DFT results

When an O atom (neighbours Zn at 2.05 Å (which has 4 O), In at 2.17 Å (5 O), In at 2.19 Å (3 O), In at 2.30 Å (6 O); 2.94 Å from the defect) at an O vacancy (charge 0; the missing O was bonded to 2 In and 1 Zn; nearest metals In at 1.8 Å, Zn at 2.2 Å, In at 2.5 Å, Ga at 3.3 Å and In at 3.6 Å) in amorphous InGaZnO4 of low density (4.75 g/cm³) is calculated with HSE06 ΔSCF on r2SCAN geometries (remark: not checked against measurements; a learned potential made the glass; includes a lasting rearrangement of the glass), the oxygen 1s core-level binding energy minus its mean value in the film without defects is 0.14 eV.